Computed values

r2SCAN+rVV10 run on M-phase (P21/c) ZrO2 (111) film with 8 layers of metal ions and vacuum on both sides, pristine surface (remark: not checked against measurements; the k-mesh can miss a band edge) finished: ionisation energy (mean of both faces) = 7.12 eV, depth of the conduction band minimum below the vacuum level, averaged over both faces = 3.02 eV, calculated band gap E_g (counting any surface states) = 4.09 eV
one-shot HSE06 on r2SCAN+rVV10 orbitals and geometries run on free-standing Hf0.5Zr0.5O2 slab (parent phase: tetragonal P42/nmc, orientation: (100), cation layers: 6), indices defined for lattice constants 3.6, 3.6, 5.2 Å, hafnium and zirconium occupying alternate planes, nothing adsorbed (remark: not checked against measurements; the film left that phase as it relaxed, and what it became depends on the search; the k-mesh can miss a band edge) finished: ionisation energy (mean of both faces) = 6.77 eV, depth of the conduction band minimum below the vacuum level, averaged over both faces = 1.54 eV, calculated band gap E_g (counting any surface states) = 5.23 eV
one-shot HSE06 on r2SCAN+rVV10 orbitals and geometries run on free-standing HfO2 slab (parent phase: tetragonal P42/nmc, orientation: (110), cation layers: 6), each surface loses 1 O per 26 Å² cell and gains 2 F per O lost, hkl referred to a 3.6 × 3.6 × 5.2 Å cell (remark: this method missed its lab check; it may have no barrier to the lower form; only metastable; the k-mesh can miss a band edge) finished: bulk-referenced ionization potential on the side with the higher vacuum level = 9.41 eV, ionization energy (IE) from the bulk VBM to the lower of the two faces' vacuum levels = 9.28 eV
HSE06 on r2SCAN+rVV10 geometries run on a free-standing (101) film of 2 cation layers cut from anatase (I41/amd) TiO2, bare (remark: not checked against measurements; the k-mesh can miss a band edge) finished: ionisation energy (mean of both faces) = 8.75 eV, depth of the conduction band minimum below the vacuum level, averaged over both faces = 4.30 eV, calculated band gap E_g (counting any surface states) = 4.45 eV